Calculated properties

Q: What does r2SCAN give for Mn2Co4Zn2C (I4/mmm, no. 139)?
A: The reflectance (450 nm) is 51 %, the reflectance (550 nm) is 57 %, the reflectance (633 nm) is 54 % and the reflectance (650 nm) is 54 %.

Task: estimate the r2SCAN result for Ti2BC (Cmcm, no. 63).
Answer: reflectance (450 nm) 46 %, reflectance (550 nm) 49 %, reflectance (633 nm) 50 % and reflectance (650 nm) 50 %

Q: What does r2SCAN give for Pd3Au4Zn2 (C2/m, no. 12)?
A: The reflectance (450 nm) is 53 %, the reflectance (550 nm) is 59 %, the reflectance (633 nm) is 62 % and the reflectance (650 nm) is 62 %.

Q: What does r2SCAN+rVV10 give for BaRh4Bi12 (Im-3)?
A: The reflectance (450 nm) is 59 %, the reflectance (550 nm) is 62 %, the reflectance (633 nm) is 62 % and the reflectance (650 nm) is 61 %.

Q: What does r2SCAN give for BaYCuSi3 (Fmmm, no. 69)?
A: The reflectance (450 nm) is 45 %, the reflectance (550 nm) is 43 %, the reflectance (633 nm) is 44 % and the reflectance (650 nm) is 45 %.

Task: estimate the r2SCAN result for Pd15PtZn4 (P4/mmm, no. 123).
Answer: reflectance (450 nm) 62 %, reflectance (550 nm) 64 %, reflectance (633 nm) 67 % and reflectance (650 nm) 68 %

Task: estimate the r2SCAN result for Zr4BiSbP2 (P-6m2, no. 187).
Answer: reflectance (450 nm) 45 %, reflectance (550 nm) 48 %, reflectance (633 nm) 46 % and reflectance (650 nm) 46 %

Q: What does r2SCAN give for La3GaO (P4/mmm, no. 123)?
A: The reflectance (450 nm) is 58 %, the reflectance (550 nm) is 60 %, the reflectance (633 nm) is 64 % and the reflectance (650 nm) is 64 %.

Task: estimate the r2SCAN result for CsMg4Pb2 (R-3m, no. 166).
Answer: reflectance (450 nm) 62 %, reflectance (550 nm) 58 %, reflectance (633 nm) 54 % and reflectance (650 nm) 54 %

Q: What does r2SCAN give for TmS (Fm-3m, no. 225)?
A: The reflectance (450 nm) is 52 %, the reflectance (550 nm) is 82 %, the reflectance (633 nm) is 89 % and the reflectance (650 nm) is 89 %.

Q: What does r2SCAN give for Sc2MgAu4Al (R-3m, no. 166)?
A: The reflectance (450 nm) is 40 %, the reflectance (550 nm) is 51 %, the reflectance (633 nm) is 65 % and the reflectance (650 nm) is 68 %.

Task: estimate the r2SCAN result for Ca3Pd3Zn2 (Cmcm).
Answer: reflectance (450 nm) 47 %, reflectance (550 nm) 60 %, reflectance (633 nm) 65 % and reflectance (650 nm) 66 %